DFT results

[HSE06 on r2SCAN geometries] amorphous InGaZnO4 (cooled at 3 K/ps), O atom (bonded to 2 In, 1 Ga and 1 Zn; 2.36 Å from the defect) at an O vacancy holding one H (charge -1; as H on metal; the missing O was bonded to 2 In and 1 Ga; nearest metals Ga at 1.7 Å, In at 1.8 Å, In at 2.2 Å, Ga at 3.3 Å and Zn at 3.5 Å) (remark: such values missed their lab check; a learned potential made the glass; it may ionize in a larger cell; metals trap two of the electrons, and in HSE06 such forms are almost never as stable as charge +1): oxygen-17 quadrupolar coupling C_Q = 2.08 MHz